[scalar-relativistic CCSD(T)] an isolated pair of neutral He and Hf atoms, lowest electronic state found, relative to the separate atoms (remark: not checked against measurements; lacks spin-orbit coupling, which matters here): potential energy of interaction with the atoms 2 Å apart = 0.534 eV, potential energy of interaction with the atoms 2.2 Å apart = 0.401 eV, potential energy of interaction with the atoms 2.4 Å apart = 0.317 eV, potential energy of interaction with the atoms 2.6 Å apart = 0.252 eV, potential energy of interaction with the atoms 2.8 Å apart = 0.169 eV, potential energy of interaction with the atoms 3 Å apart = 0.109 eV
[scalar-relativistic LDA] an isolated pair of neutral Mn and Os atoms, lowest electronic state found, relative to the separate atoms (remark: not checked against measurements): potential energy of interaction with the atoms 0.7 Å apart = 691.6 eV, potential energy of interaction with the atoms 0.8 Å apart = 384.6 eV, potential energy of interaction with the atoms 0.9 Å apart = 219.6 eV
[scalar-relativistic PBE0] an isolated pair of neutral Al and I atoms, lowest electronic state found, relative to the separate atoms (remark: not checked against measurements): potential energy of interaction with the atoms 0.6 Å apart = 771.3 eV, potential energy of interaction with the atoms 0.7 Å apart = 475.1 eV, potential energy of interaction with the atoms 0.8 Å apart = 293.0 eV, potential energy of interaction with the atoms 0.9 Å apart = 185.5 eV, potential energy of interaction with the atoms 1 Å apart = 122.0 eV, potential energy of interaction with the atoms 1.1 Å apart = 82.85 eV
[scalar-relativistic CCSD(T)] isolated Cu⁰–Lu⁰ atom pair, lowest electronic state found, relative to the separated-atom limit (remark: not checked against measurements; less sure, as one determinant describes the pair poorly): potential energy of interaction with the atoms 0.8 Å apart = 396.0 eV, potential energy of interaction with the atoms 0.9 Å apart = 230.2 eV, potential energy of interaction with the atoms 1 Å apart = 138.5 eV, potential energy of interaction with the atoms 1.1 Å apart = 84.78 eV, potential energy of interaction with the atoms 1.2 Å apart = 52.19 eV, potential energy of interaction with the atoms 1.3 Å apart = 32.21 eV